At the HSE06 level, Cu-site Ag (AgCu) in CuAu-ordered InCuS2 in P-4m2, No. 115 (with 25% silver) shows a lattice constant a of 3.983 angstrom and an average bond length at the dopant site (4 nearest neighbors) of 2.507 angstrom.